an estimate of Eu²⁺'s light (r2SCAN+U ΔSCF and a learned potential's force constants, scaled to measurement) run on Ba3Si4B4O17 in P1 finished: Eu²⁺ 5d-4f PL energy (est.) = 2.61 eV